1. cubic Hf₆Os₇Al₁₆ (Fm-3m), 189Os Mössbauer spectroscopy: r2SCAN meta-GGA mean isomer shift δ (vs. ¹⁸⁹Ir source) -0.54 mm/s
2. C14 PuOs₂, 189Os Mössbauer spectroscopy: r2SCAN meta-GGA mean isomer shift δ (vs. ¹⁸⁹Ir source) -1.46 mm/s
3. AgOs2O2Br6 (Cm), 189Os Mössbauer spectrum: r2SCAN+rVV10 mean isomer shift δ (vs. ¹⁸⁹Ir source) 0.45 mm/s
4. rhombohedral Ba₄ZrOs₃O₁₂ (R-3m), 189Os Mössbauer spectroscopy: r2SCAN meta-GGA mean isomer shift δ (vs. ¹⁸⁹Ir source) 0.80 mm/s
5. orthorhombic Os₂Ge₃ (Pbcn), 189Os Mössbauer spectroscopy: r2SCAN meta-GGA mean isomer shift δ (vs. ¹⁸⁹Ir source) 1.10 mm/s
6. tetragonal Tb₂Os₃Si₅ (P4/mnc), 189Os Mössbauer spectroscopy: r2SCAN meta-GGA mean isomer shift δ (vs. ¹⁸⁹Ir source) 0.28 mm/s
7. hexagonal TmOs₂ (P6₃/mmc), 189Os Mössbauer spectroscopy: r2SCAN meta-GGA mean isomer shift δ (vs. ¹⁸⁹Ir source) -1.40 mm/s